LAK predicts that H_O in the Ti3AlC(001)/m-HfO2(001)/Ti3AlC(001) stack (in monoclinic HfO2, 8.7 Å from the outermost electrode layer at interface 1, site with 3 Hf nearest neighbours, areal density 7.5×10¹³ cm⁻²) (remark: one site in one model; unstable Bader basins) has a Bader electrons gained by the electrode from the defect of 0.13 and a net Bader charge of the H atom of -0.66 e. LAK gives interstitial N in a stack of amorphous Al2O3 between W(110) electrodes with 6.2 more O per nm² (1.3 angstrom from the electrode's outer atomic plane at interface no. 1, 8.8×10¹³ per square centimetre) (remark: one site in one model; the defect moves or rebonds away from this site) a Bader electrons gained by the electrode from the defect of -1.39 and a net Bader charge of the N atom of -1.78 e. r2SCAN predicts that H substituting for O in a TiN(001)/monoclinic ZrO2(010)/TiN(001) stack carrying 5.5 extra O atoms per nm² (2.0 Å from the outermost electrode layer at interface 1, site with 1 Ti + 2 Zr nearest neighbours, areal density 9.2×10¹³ cm⁻²) (remark: one site in one model; the defect moves or rebonds away from this site; includes another atom's leaving its site) has a Bader electrons gained by the electrode from the defect of 1.53, a length of the shortest bond formed by the H atom, with O of 1.02 Å and a net Bader charge of the H atom of 0.63 e. PBEsol predicts that oxygen vacancy in TiN(001)/amorphous Al2O3/TiN(001) capacitor stack with 5.2 nm⁻² of additional oxygen (2.1 Å from the outermost electrode layer at interface 2, site with 1 Al + 1 Ti nearest neighbours, areal density 8.6×10¹³ cm⁻²) (remark: one site in one model) has a Bader electrons gained by the electrode from the defect of 0.72. PBEsol predicts that Al_Hf in the Pt(111)/a-HfO2/Pt(111) stack (interface #1, 3.1 Å from the electrode's outermost atomic layer, in amorphous HfO2, CN = 6 (O), 9.9×10¹³/cm²) (remark: one site in one model) has a Bader electrons gained by the electrode from the defect of -0.38 and a net Bader charge of the Al atom of 2.54 e. PBEsol predicts that H interstitial in a stack of amorphous HfO2 between two TiN(111) electrodes with 5.2 more O per nm² (0.9 angstrom from the electrode's outer atomic plane at interface no. 1, 8.6×10¹³ per square centimetre) (remark: one site in one model) has a Bader electrons gained by the electrode from the defect of -0.20 and a net Bader charge of the H atom of -0.60 e. r2SCAN predicts that an O vacancy in a stack of amorphous Al2O3 between Mo(110) electrodes (5.4 Å from the electrode's outer plane at interface 1, in the amorphous Al2O3, at a site bonded to 2 Al, 8.9×10¹³ per cm²) (remark: one site in one model) has a Bader electrons gained by the electrode from the defect of 0.48 and a shortest distance between Al atoms across the vacancy of 5.72 Å. LAK gives W on Si's site in a stack of amorphous SiO2 between W(110) electrodes with 1.8 more O per nm² (2.2 Å from the electrode's outer plane at interface 1, at a site bonded to 4 O, 8.8×10¹³ per cm²) (remark: one site in one model; the defect moves or rebonds away from this site; includes another atom's leaving its site; unstable Bader basins) a Bader electrons gained by the electrode from the defect of -0.13 and a net Bader charge of the W atom of 1.91 e.